Calculated properties

- samarium iron carbide SmFe2C2 in #139, under biaxial strain of +1.5% in the (100) plane: GGA-PBEsol lattice constant c 10.02 Å, density 8.061 g/cm³, mean distance to the nearest neighbour 2.104 Å, shortest distance from Fe to its first shell of neighbours 1.893 Å, longest distance from Fe to its first shell of neighbours 1.918 Å, strain normal to the (100) plane -0.754 %